tetragonal spinel LiZnNbO$_{4}$ by DFT-r2SCAN -> effective mass of electrons in the (001) plane 1.2 m_e, effective electron mass in the c direction 0.87 m_e
C$_{18}$H$_{13}$N$_{3}$ in P$\bar{1}$ by r²SCAN+rVV10 -> electron effective mass m$_{e}$* (13° off the b-axis) 4.2 m_e, electron m* at 4° relative to [10$\bar{1}$] 8.8 m_e, electron m* at 23° relative to [101] 40 m_e
C$_{7}$H$_{9}$CuIN in C2/c by r²SCAN+rVV10 -> effective electron mass at 9° to the ab-plane normal 2.0 m_e, effective electron mass in the b direction 3.0 m_e, electron m* at 9° relative to the a axis 3.2 m_e
Ca$_{2}$Ti$_{7}$O$_{16}$ in R$\bar{3}$ by DFT-r2SCAN -> effective mass of electrons in the (001) plane 11 m_e, effective electron mass in the c direction 3.8 m_e
La3PO3 in C2/m by DFT-r2SCAN -> effective electron mass at 4° to the ab-plane normal 0.89 m_e, effective electron mass in the b direction 0.98 m_e, electron m* at 4° relative to the a axis 1.7 m_e
KHC$_{4}$O$_{4}$F$_{2}$ in Pbcm by r²SCAN+rVV10 -> effective electron mass in the b direction 1.6 m_e, electron effective mass along a 2.0 m_e, effective electron mass in the c direction 2.0 m_e
C$_{12}$H$_{20}$MgN$_{2}$ in P$\bar{1}$ by r²SCAN+rVV10 -> electron m* at 10° relative to [011] 4.5 m_e, electron m* at 6° relative to [01$\bar{1}$] 7.2 m_e, m$_{e}$* (⊥ bc) 42 m_e
KBaI$_{2}$Br in Cmcm by r²SCAN+rVV10 -> electron effective mass along a 0.42 m_e, effective electron mass in the b direction 0.85 m_e, effective electron mass in the c direction 1.7 m_e